Calculated properties

crystal & case & method & remark & stable charge state q at E$_{F}$ = E$_{V}$ (amorphous ZrO$_{2}$) [e] & stable charge q with the Fermi energy at the amorphous ZrO$_{2}$ conduction-band edge [e] \\
\hline
near-interfacial V_O in an amorphous ZrO$_{2}$/Al$_{2}$O$_{3}$ bilayer, both layers amorphous & d = 3.1 Å from interface 2 into a-ZrO$_{2}$, local coordination 2 × Zr & HSE06 hybrid DFT & one site in one model; shallow levels aren't counted; a lower structure may be missing & 2 & 0.00 \\